First-principles data

PBEsol gives CaCdGa3 (space group I-4m2) a density of states within about 0.2 eV of the Fermi level of 0.211 states/eV per atom, a shear modulus (Hill average) of 32.72 GPa, a Young's modulus (Hill average) of 82.57 GPa, an elastic constant C11 of 90.86 GPa, an elastic constant C12 of 39.37 GPa and an elastic constant C13 of 33.39 GPa.
PBEsol gives AlCoNiCu (space group Pmmm, No. 47) a density of states within about 0.2 eV of the Fermi level of 0.764 states/eV per atom, a mean Fermi velocity of 2.374 10⁵ m/s, a spin polarisation near the Fermi level of -55.84 %, a shear modulus (Hill average) of 71.08 GPa, a Young's modulus (Hill average) of 189.7 GPa and a largest spin moment on one atom of 0.737 μB.
AM05 gives Lu₄CGa₂ (space group I4/mmm, No. 139) a density of states within about 0.2 eV of the Fermi level of 0.279 states/eV per atom.
N12 gives δ-Pd₂Al₃ (space group P3̄m1, No. 164) (+2.25% [0001]/[112̄0] shear strain) a density of states within about 0.2 eV of the Fermi level of 0.249 states/eV per atom, an energy relative to the unstrained cell of 0.965 meV/atom and a shear stress of 0.947 GPa.
HSE06 gives MgZrPd₂ (space group P6₃/mmc, No. 194) a density of states within about 0.2 eV of the Fermi level of 0.543 states/eV per atom, a shear modulus (Hill average) of 32.37 GPa, a Young's modulus (Hill average) of 89.49 GPa, an elastic constant C11 of 172.9 GPa, an elastic constant C12 of 99.76 GPa and an elastic constant C13 of 98.24 GPa.
SOGGA11 predicts that Nb2MoNi (space group Fm-3m) has a density of states within about 0.2 eV of the Fermi level of 1.204 states/eV per atom, a mean Fermi velocity of 3.221 10⁵ m/s, a shear modulus (Hill average) of 48.74 GPa, a Young's modulus (Hill average) of 134.2 GPa, an elastic constant C11 of 233.0 GPa and an elastic constant C12 of 155.3 GPa.
HSE06 predicts that InB₃NP₃ (space group Pm, No. 6) (under 12 GPa) has a density of states within about 0.2 eV of the Fermi level of 0.154 states/eV per atom.
SCAN predicts that YCoIn₅ (space group P4/mmm, No. 123) has a density of states within about 0.2 eV of the Fermi level of 0.319 states/eV per atom.
WC gives CoPdSi4 (space group P4/mmm) a density of states within about 0.2 eV of the Fermi level of 0.218 states/eV per atom.
PBEsol+SOC gives VRu (space group Imma, No. 74) a density of states within about 0.2 eV of the Fermi level of 0.928 states/eV per atom.
PBEsol predicts that P₂O₂Te (space group I4/mmm, No. 139) has a density of states within about 0.2 eV of the Fermi level of 0.216 states/eV per atom.
r2SCAN predicts that Sn4HgSeTe4 (space group I4mm) (+1.5% shear strain between [110] and [001]) has a density of states within about 0.2 eV of the Fermi level of 0.256 states/eV per atom, an energy relative to the unstrained cell of -2.755 meV/atom and a shear stress of -0.105 GPa.
PBEsol gives Ca₂Ni₃ (space group P3̄m1, No. 164) a density of states within about 0.2 eV of the Fermi level of 0.852 states/eV per atom, a shear modulus (Hill average) of 23.22 GPa, a Young's modulus (Hill average) of 59.11 GPa, an elastic constant C11 of 137.9 GPa, an elastic constant C12 of 45.05 GPa and an elastic constant C13 of 9.35 GPa.
v2-sregTM predicts that Ag2Pd2SbAs (space group P4mm) (on the lattice of Rh2Pd2SbAs) has a density of states within about 0.2 eV of the Fermi level of 0.386 states/eV per atom.
HSE12s predicts that MnIrP (space group P6̄2m, No. 189) has a density of states within about 0.2 eV of the Fermi level of 0.239 states/eV per atom, a spin polarisation near the Fermi level of 7.49 % and a largest spin moment on one atom of 4.424 μB.
PBEsol predicts that SrNi₂SiGe (space group I4mm, No. 107) has a density of states within about 0.2 eV of the Fermi level of 0.623 states/eV per atom, a shear modulus (Hill average) of 46.90 GPa, a Young's modulus (Hill average) of 118.5 GPa, an elastic constant C11 of 180.2 GPa, an elastic constant C12 of 37.18 GPa and an elastic constant C13 of 57.24 GPa.
r2SCAN gives NiCu₂Sn₄ (space group R3̄m, No. 166) (-4.5% biaxial strain parallel to (0001), zero out-of-plane strain) a density of states within about 0.2 eV of the Fermi level of 0.343 states/eV per atom, an energy relative to the unstrained cell of 61.09 meV/atom and a mean in-plane stress, positive in tension of -12.30 GPa.
PBEsol gives TaW₅Mo₄ (space group P4/mmm, No. 123) (+3% biaxial strain parallel to (001), zero out-of-plane strain) (remark: doubtful) a density of states within about 0.2 eV of the Fermi level of 0.561 states/eV per atom.
PBEsol predicts that Ti₂Ag₃ (space group I4/mmm, No. 139) (under 15 GPa) has a density of states within about 0.2 eV of the Fermi level of 0.954 states/eV per atom, a spin polarisation near the Fermi level of -8.56 % and a largest spin moment on one atom of 0.418 μB.
LDA predicts that 1T-PtSe₂ (remark: doubtful: it relaxed to a cell whose proportions differ from the given one's by over 8%) has a density of states within about 0.2 eV of the Fermi level of 0.275 states/eV per atom and a mean Fermi velocity of 4.933 10⁵ m/s.
PBEsol predicts that Nb2WMo6 (space group C2/m) has a density of states within about 0.2 eV of the Fermi level of 0.523 states/eV per atom.
LDA gives PbSnBi₂ (space group Fm3̄m, No. 225) a density of states within about 0.2 eV of the Fermi level of 0.659 states/eV per atom and a mean Fermi velocity of 10.32 10⁵ m/s.
PBEsol predicts that Ag₂CuSn₂ (space group C2/m, No. 12) has a density of states within about 0.2 eV of the Fermi level of 0.342 states/eV per atom.
LDA (VWN) gives AuPd₃ (space group Cmmm, No. 65) (under 3 GPa) a density of states within about 0.2 eV of the Fermi level of 1.512 states/eV per atom and a mean Fermi velocity of 2.724 10⁵ m/s.
rMS-RPBEl gives BaZnInGa₂ (space group Imm2, No. 44) a density of states within about 0.2 eV of the Fermi level of 0.394 states/eV per atom.
PBEsol predicts that GaSnBi (space group I4mm, No. 107) (+1% biaxial strain parallel to (100)) has a density of states within about 0.2 eV of the Fermi level of 0.511 states/eV per atom, a mean Fermi velocity of 11.04 10⁵ m/s and a mean in-plane stress, positive in tension of 0.563 GPa.
r2SCAN gives YPtP (space group P6̄m2, No. 187) a density of states within about 0.2 eV of the Fermi level of 0.359 states/eV per atom, a mean Fermi velocity of 5.591 10⁵ m/s, a shear modulus (Hill average) of 56.65 GPa, a Young's modulus (Hill average) of 149.6 GPa, an elastic constant C11 of 257.8 GPa and an elastic constant C12 of 155.2 GPa.
N12 predicts that RbIrSbO6 (space group P312) (+3.6% shear strain between [11-20] and [0001]) has a density of states within about 0.2 eV of the Fermi level of 0.434 states/eV per atom, a spin polarisation near the Fermi level of 48.71 %, a largest spin moment on one atom of 1.253 μB, an energy relative to the unstrained cell of 0.747 meV/atom and a shear stress of 0.377 GPa.
PBEsol gives IrNi5 (space group P-62m) (+1.5% biaxial strain in the (0001) plane, other dimensions held) a density of states within about 0.2 eV of the Fermi level of 1.605 states/eV per atom, a spin polarisation near the Fermi level of -59.00 %, a largest spin moment on one atom of 0.725 μB, an energy relative to the unstrained cell of 8.097 meV/atom and a mean in-plane stress, positive in tension of 7.753 GPa.
PBEsol+SOC predicts that Ir₅Cu (space group P4/mmm, No. 123) has a density of states within about 0.2 eV of the Fermi level of 0.949 states/eV per atom.
HSE12s gives ZrS (space group P4/nmm) a density of states within about 0.2 eV of the Fermi level of 0.515 states/eV per atom and a mean Fermi velocity of 5.839 10⁵ m/s.
HSE06 gives CaAg2PbSSe3 (space group P1) a density of states within about 0.2 eV of the Fermi level of 0.353 states/eV per atom.